harmonic transition-state theory on RPBE//rev-vdW-DF2 run on the reaction RuOF4* → RuOF3* + F* on Ru(0001) precovered with 11.8 F per nm², 1.02 nm² cell (remark: may be too fast, as any rise to the separated fragments isn't counted; the reactant is unbound in this method, so this means little) finished: log10 of the rate constant of the forward reaction in s⁻¹ at 200 °C = -26.6, log10 of the rate constant of the forward reaction in s⁻¹ at 300 °C = -20.2, log10 of the rate constant of the forward reaction in s⁻¹ at 400 °C = -15.8
RPBE on r2SCAN geometries run on tetragonal niobium trialuminide [I4/mmm], Ni_{Nb}, rich limits from the elemental reference phases or the onset of spontaneous vacancy formation, neglecting secondary compound phases (remark: not checked against measurements) finished: solution energy of Ni under Nb-rich conditions, relative to bulk Ni = 1.26 eV, solution energy of Ni under Al-rich conditions, relative to bulk Ni = -0.42 eV
ωB97X-D3(BJ) run on gas-phase conversion of Ga(CH3)I2 to GaI3 via protonolysis by HI with release of CH4 finished: ΔS‡(298 K, 1 bar) relative to separated reactants on the singlet surface = -153.6 J/(mol K), ΔZPE‡ (singlet, relative to separated reactants) = -0.7 kJ/mol
ωB97M-V//r2SCAN+rVV10 run on hydroxylated wurtzite ZnO(0001), with 5.6 bridging OH per nm², reaction O-H* + In(acac)3 → O-In(acac)2* + Hacac (first ligand exchange), 1.08 nm² cell (remark: r2SCAN+rVV10 missed its lab check on barriers; a higher saddle may lie on the way; the polar slab has an unscreened field) finished: effective energy barrier including the desorption step (largest climb from any state to any later state) = 2.22 eV
DFT (r2SCAN) run on amorphous Ga-Zn oxide (Ga:Zn = 1:1), O atom (bonded to 2 Ga and 1 Zn at 1.80 to 2.05 Å), defect-free, quenched sample 6 (remark: such values missed their lab check; a learned potential made the glass) finished: ¹⁷O QCC (C_Q) = 4.96 MHz, asymmetry parameter η of the electric field gradient tensor = 0.67
binary-encounter-Bethe (BEB) theory on G0W0 levels//ωB97X-D3(BJ) run on gaseous TiCl(OH), name: chloro(hydroxo)titanium (remark: not checked against measurements) finished: σ_max (total electron-impact ionization) = 9.81 Å², electron energy at the peak of the ionisation cross section = 74 eV
r2SCAN+rVV10 run on W(CO)6 on bare hex-La2O3(0001), adsorbed as the whole molecule, 0.83 per square nanometre finished: Bader net charge on the adsorbed molecule or its fragments = -0.31 e, E_vac(after adsorption) − E_vac(before adsorption) = 0.93 eV
DFT (PBEsol) run on diffusion of the pair of substitutional Cu and a vacancy on Al sites along the Σ11 (113)[1-10] symmetric tilt grain boundary in L12 Al3Sc (remark: not checked against measurements) finished: energy change on moving the defect from bulk Al3Sc to the boundary (negative if energetically favourable) = 0.11 eV
DFT (PBEsol) run on cubic wolfram [Im-3m], indium as a solute on the (110) face, substitutional In on a mid-terrace top-layer W site of unreconstructed vicinal (5 4 -1), 11.6 Å wide terraces, one In every 8.2 Å along the [1-11] step direction (remark: converged only to about 0.04 eV) finished: work-function shift Δφ with respect to the clean surface = -0.06 eV
LAK on r2SCAN geometries run on amorphous oxide with a metal composition of In:Ga:Zn = 1:1:4, O atom (bonded to 1 In and 3 Zn; 2.97 Å from the defect) at interstitial H (charge -1; as a hydroxyl; nearest metals Zn at 2.5 Å, Zn at 2.7 Å, Zn at 2.8 Å, Zn at 2.8 Å and Ga at 3.0 Å) (remark: such values missed their lab check; a learned potential made the glass; metals trap two of the electrons, and in HSE06 such forms are almost never as stable as charge +1) finished: ¹⁷O QCC (C_Q) = 3.09 MHz
HISS run on hydrogen interstitial defect in a-In-Sn-O, In/Sn = 9/1, 153-atom model no. 3, E_F = E_CBM, chemical potential from ½H2 (remark: a learned potential made the glass; the activation energy is too high, to judge by measurements on In-Ga-Zn oxides) finished: formation plus migration energy for long-range diffusion, from the lowest-energy site, charge state +1 = 0.19 eV
PBEsol (partly with r2SCAN force constants) + T-matrix run on rhombohedral IGZO [R3m], As_{Zn}, ordered structure, +1 charge state (remark: not checked against measurements; the defect's scattering is probably a little low; a charged defect's resonance can depend on the cell's size; the real, disordered material conducts heat much less well; rough, as it relaxed to another structure than r2SCAN's; that move may be an artifact of one k-point) finished: f_res,min from the phonon scattering phase shifts, sharp or broad resonance = 1.8 THz
optB88-vdW//rev-vdW-DF2 run on Al(N(CH3)2) adsorbed on Al-terminated NiAl(100) (remark: the same calculation in rev-vdW-DF2 missed its lab check) finished: formation energy relative to Al(s), CH4(g), NH3(g) and H2(g) = 0.13 eV
RPBE//r2SCAN+rVV10 run on clean (001) surface of AlAs in the c(4×4)β structure, reaction H2(g) → H* + H* (dissociative adsorption) at the two atoms of one dimer (bare As and bare As), dimer located midway along its block, lateral cell area 1.28 nm² (remark: not checked against measurements) finished: precursor-state adsorption energy before reaction (negative = bound) = 0.03 eV
harmonic transition-state theory on optB88-vdW//rev-vdW-DF2 run on the reaction CH3CH2CCHCCHCH* → CHCHCCHC* + C2H5* on Co/Si-terminated CoSi2(110) (remark: the same calculation in rev-vdW-DF2 missed its lab check on barriers) finished: log10 of the rate constant of the forward reaction in s⁻¹ at 200 °C = -2.2, log10 of the rate constant of the forward reaction in s⁻¹ at 300 °C = 0.4, log10 of the rate constant of the forward reaction in s⁻¹ at 400 °C = 2.3, log10 of the site-normalized backward rate constant in s⁻¹ at unit coverages, 300 °C = 5.1
HSE06 on r2SCAN geometries run on added La atom in a-Ta3N5, Fermi level at the middle of the band gap (remark: not checked against measurements; a learned potential made the glass) finished: equilibrium charge state = 3 e